DFT results

crystal	symmetry	case	theory	remark	result	lab value
Cd2MnS3	P63mc	-	DFT-PBEsol	not the ground state	formation energy -0.6 eV/atom	-
Pd4Ag4AlGa	Cmmm	-	vdW-DF-cx	doubtful: it includes the strain energy of another functional's geometry	formation energy -0.4 eV/atom	-
Ca4S3Se	P4/mmm	-	PET-OMat-S (machine-learned potential)	-	volume 24 Å³/atom	-
Ta4W	R-3m	-	EAM (force field)	-	volume 18 Å³/atom	-
TiNiCuSi2	I-4m2	-	SevenNet-0 (machine-learned potential)	-	lowest optical phonon at the zone centre (negative if imaginary) 95.49 cm⁻¹	-
β-Mg$_{2}$Si	-	-	PBEsol+D3(BJ)	-	lowest optical phonon at the zone centre (negative if imaginary) 274.0 cm⁻¹	-
NbRhCo$_{2}$Ni$_{2}$	Imm2, No. 44	-	DFT-HSE06	doubtful	volume 13 Å³/atom	-
InAl$_{2}$PAs$_{2}$	I$\bar{4}$m2, No. 119	-	DFT-PBEsol	-	elastic constant C13 54.80 GPa; elastic constant C33 99.54 GPa; elastic constant C44 45.98 GPa; Poisson's ratio (Hill average) 0.284; Vickers hardness (empirical estimate) 5.398 GPa; longitudinal speed of sound in a polycrystal 5.383 km/s	-
hcp Ti	-	+5.4% [0001]/[11$\bar{2}$0] shear strain	DFT (LDA)	-	calculated band gap 0.0 eV	unstrained Ti (P63/mmc): band gap = 0 eV (a metal, no gap)
C15 TiCo$_{2}$	Fd$\bar{3}$m, No. 227	+1% equibiaxial strain in (110)	PET-MAD-S 1.6 (machine-learned potential)	without LO-TO splitting	highest zone-center phonon frequency 390 cm-1	-
PtSSe	C2/m, No. 12	+2.4% (100) biaxial strain, out-of-plane dimension fixed	r²SCAN+D3(BJ)-ATM+SOC	-	energy relative to the unstrained cell 15.69 meV/atom; mean in-plane stress, positive in tension 4.653 GPa	-
Zn2GeSiN4	I-42m	-	PET-OMat-S (machine-learned potential)	-	volume 11 Å³/atom	-
Ga2Al2NP3	C2	-	DFT-PBEsol	-	lowest optical phonon at the zone centre (negative if imaginary) 120.3 cm⁻¹	-
LaAlCO	P6$_{3}$mc, No. 186	-	DFT-PBEsol	without LO-TO splitting	highest zone-center phonon frequency 737 cm-1	-
In$_{5}$N$_{2}$P$_{2}$As	R3m, No. 160	-	DFT-PBEsol	-	calculated band gap 0.0 eV	-
SnGeTe3	P-31m	-	DFT-HSE06	doubtful: it includes the strain energy of another functional's geometry	formation energy -0.1 eV/atom	-